First-principles data

According to RPBE//r2SCAN+rVV10, the reaction O-H* + O-Mn(iPr-amd)* → (O)2Mn* + HiPr-amd (later ligand exchange; following O-H* + Mn(iPr-amd)2 → O-Mn(iPr-amd)* + HiPr-amd; the grafted Mn is bonded to one O and one OH of the surface; iPr-amd = N,N'-diisopropylacetamidinato) on amorphous SiO2 with 4.1 OH per nm² (1.45 nm² cell) (remark: not checked against measurements; one patch of a glass that a learned potential made) has a reaction energy (to the separated products, at the best site found) of -0.19 eV. At the r2SCAN ΔSCF on r2SCAN+rVV10 geometries level, an Al atom (bonded to 3 Cl, and to 2 O of the surface) of intact adsorbed AlCl3 on bare amorphous Al2O3 (coverage 0.90 per nm²) (remark: its lab check passed, but had no case like this; one small patch, and a learned potential made the glass; partly dissociated, with a bond stretched by over 18%; its calibration, in a metal, may not carry over; a bond of the surface opens) shows a core-level Al 2p3/2 binding energy (from the vacuum level of the adsorbate-free surface, calibrated to one measured line) of 81.17 eV.